| crystal | space group | case | functional | remark | surface energy [J/m²] |
|---|---|---|---|---|---|
| Ta2WMo | P4mm | (110) surface, 4.5 Å film | EAM (force field) | - | 2.13 |
| Ba2NH(11-20) surface | No. 164 | slab thickness = 3.9 Å | WC | doubtful: it includes the strain energy of another functional's geometry | 0.35 |
| K4ZnSb2(11-20) surface | No. 166 | slab thickness = 14.8 Å | MACE-MPA-0 (machine-learned potential) | - | 0.25 |
| Zr3TiAs4 | P3m1 | (11-20) surface, 5.6 Å film | PBEsol | - | 1.64 |
| InGa3AsSb3(010) surface | No. 8 | slab thickness = 8.3 Å | HSE06 | doubtful: it includes the strain energy of another functional's geometry | 0.32 |
| BaVSn2F8(010) surface | No. 2 | slab thickness = 5.5 Å | r2SCAN | - | 0.26 |
| MnAu3(0001) surface | No. 194 | slab thickness = 9.4 Å | r2SCAN | not the ground state | 0.99 |
| RhPd2In6(0001) surface | No. 164 | slab thickness = 10.8 Å | PBEsol | - | 0.85 |